DFT results

* Ni4Pd3 [I4/mmm]: PBEsol+DMFT largest persistent d-electron local moment in the paramagnet 0.528 μB, maximum equal-time d-shell moment 1.057 μB, quasiparticle mass enhancement 1/Z 2.598
* FeTi2Ga2 [P4/mbm], +3% biaxial strain in the (001) plane, other dimensions held: PBEsol+DMFT largest persistent d-electron local moment in the paramagnet 1.121 μB, maximum equal-time d-shell moment 2.114 μB, quasiparticle mass enhancement 1/Z 2.273
* Nb3Ir3Ge2Si [P-62m]: PBEsol+DMFT largest persistent d-electron local moment in the paramagnet 0.187 μB, maximum equal-time d-shell moment 1.747 μB, quasiparticle mass enhancement 1/Z 1.094
* Zn2SbTi3O8 [R-3m], lattice parameters set to Zn2SbNi3O8 values: PBEsol+DMFT largest persistent d-electron local moment in the paramagnet 0.395 μB, maximum equal-time d-shell moment 1.356 μB, quasiparticle mass enhancement 1/Z 1.741
* Mg2CoAl [P63/mmc]: PBEsol+DMFT largest persistent d-electron local moment in the paramagnet 0.237 μB, maximum equal-time d-shell moment 1.319 μB, quasiparticle mass enhancement 1/Z 1.330
* ZrNbSi2 [P-6m2], at 5 GPa: PBEsol+DMFT largest persistent d-electron local moment in the paramagnet 0.118 μB, maximum equal-time d-shell moment 1.732 μB, quasiparticle mass enhancement 1/Z 1.066
* ZrTiMoO6 [Cm], lattice parameters set to HfZrMoO6 values: PBEsol+DMFT largest persistent d-electron local moment in the paramagnet 1.756 μB, maximum equal-time d-shell moment 2.182 μB
* LaMnGe [P4/nmm]: PBEsol+DMFT largest persistent d-electron local moment in the paramagnet 2.528 μB, maximum equal-time d-shell moment 2.996 μB
* Ta3Ni [Pm-3n]: PBEsol+DMFT largest persistent d-electron local moment in the paramagnet 0.071 μB, maximum equal-time d-shell moment 1.092 μB, quasiparticle mass enhancement 1/Z 1.074
* Co6Sn5Al [Cmmm], biaxial ε_∥ = +2.4%, (010) plane: PBEsol+DMFT largest persistent d-electron local moment in the paramagnet 0.398 μB, maximum equal-time d-shell moment 1.375 μB, quasiparticle mass enhancement 1/Z 1.739
* Mn2GeSe4 [I-42m], uniaxially strained by -2.4% along [001]: PBEsol+DMFT largest persistent d-electron local moment in the paramagnet 4.704 μB, maximum equal-time d-shell moment 4.737 μB
* B20 MnSi [P213], at 10 GPa: PBEsol+DMFT largest persistent d-electron local moment in the paramagnet 0.527 μB, maximum equal-time d-shell moment 1.892 μB, quasiparticle mass enhancement 1/Z 1.656
* Mn6S4SeTe [Cm], uniaxially strained by +0.5% along [001]: PBEsol+DMFT (remark: not the ground state) largest persistent d-electron local moment in the paramagnet 4.828 μB, maximum equal-time d-shell moment 4.845 μB
* CrGa [Fd-3m]: PBEsol+DMFT largest persistent d-electron local moment in the paramagnet 1.339 μB, maximum equal-time d-shell moment 2.558 μB, quasiparticle mass enhancement 1/Z 2.470
* NiFe2Se4 [C2/m], ε_biax = -2.25% in the (001) plane, all other strains zero: PBEsol+DMFT largest persistent d-electron local moment in the paramagnet 1.667 μB, maximum equal-time d-shell moment 2.318 μB, quasiparticle mass enhancement 1/Z 2.989
* Mg2Ni10As3P [C2]: PBEsol+DMFT largest persistent d-electron local moment in the paramagnet 0.103 μB, maximum equal-time d-shell moment 0.993 μB, quasiparticle mass enhancement 1/Z 1.365
* HfMn2Ag3 [P4/mmm]: PBEsol+DMFT largest persistent d-electron local moment in the paramagnet 3.765 μB, maximum equal-time d-shell moment 3.853 μB
* Be8CoIrAl2 [P-4m2]: PBEsol+DMFT largest persistent d-electron local moment in the paramagnet 0.000 μB, maximum equal-time d-shell moment 1.302 μB
* Mn2In3 [P4/m], lattice parameters set to Ti2In3 values: PBEsol+DMFT largest persistent d-electron local moment in the paramagnet 3.592 μB, maximum equal-time d-shell moment 3.717 μB
* MoC2 [P6/mmm], lattice parameters set to MoB2 values: PBEsol+DMFT largest persistent d-electron local moment in the paramagnet 0.171 μB, maximum equal-time d-shell moment 1.755 μB, quasiparticle mass enhancement 1/Z 1.131
* BeMnO2 [I-42d], on the lattice of BeMgO2: PBEsol+DMFT largest persistent d-electron local moment in the paramagnet 4.783 μB, maximum equal-time d-shell moment 4.806 μB
* Sc4Fe2O [I4/mmm], on the lattice of Sc4Ga2O: PBEsol+DMFT largest persistent d-electron local moment in the paramagnet 1.553 μB, maximum equal-time d-shell moment 2.251 μB, quasiparticle mass enhancement 1/Z 3.149
* MnAu4Zn3 [I4/mmm]: PBEsol+DMFT largest persistent d-electron local moment in the paramagnet 3.637 μB, maximum equal-time d-shell moment 3.741 μB
* LaMnSiN [P4/nmm]: PBEsol+DMFT largest persistent d-electron local moment in the paramagnet 1.590 μB, maximum equal-time d-shell moment 2.415 μB
* Ti2InGe [P4/mmm]: PBEsol+DMFT largest persistent d-electron local moment in the paramagnet 0.156 μB, maximum equal-time d-shell moment 1.632 μB, quasiparticle mass enhancement 1/Z 1.223
* gamma-Ti3O5 [C2/c], uniaxially strained by -2.4% along [100]: PBEsol+DMFT largest persistent d-electron local moment in the paramagnet 0.540 μB, maximum equal-time d-shell moment 1.374 μB, quasiparticle mass enhancement 1/Z 1.633
* Pd2PtNi5 [Cmmm]: PBEsol+DMFT largest persistent d-electron local moment in the paramagnet 0.506 μB, maximum equal-time d-shell moment 1.057 μB, quasiparticle mass enhancement 1/Z 2.397
* TiCo5 [Cm]: PBEsol+DMFT largest persistent d-electron local moment in the paramagnet 0.500 μB, maximum equal-time d-shell moment 1.627 μB, quasiparticle mass enhancement 1/Z 1.754
* Co4AgPd [P4/mmm]: PBEsol+DMFT largest persistent d-electron local moment in the paramagnet 1.297 μB, maximum equal-time d-shell moment 1.774 μB, quasiparticle mass enhancement 1/Z 3.801
* CoGaGe [P4/nmm], biaxial ε_∥ = +1.2%, (001) plane: PBEsol+DMFT largest persistent d-electron local moment in the paramagnet 0.301 μB, maximum equal-time d-shell moment 1.381 μB, quasiparticle mass enhancement 1/Z 1.506
* Fe2Co2Si [R-3m]: PBEsol+DMFT largest persistent d-electron local moment in the paramagnet 1.948 μB, maximum equal-time d-shell moment 2.376 μB
* C4H10Br2CuN10 [P-1], at 4 GPa: PBEsol+DMFT largest persistent d-electron local moment in the paramagnet 0.658 μB, maximum equal-time d-shell moment 0.834 μB